At the DFT-HSE06 level, CsRbCuAs (Ama2) shows a calculated bandgap energy of 1.79 eV.

At the DFT-HSE06 level, Na3Pu2TiS6 (C2/m) shows a calculated bandgap energy of 1.42 eV.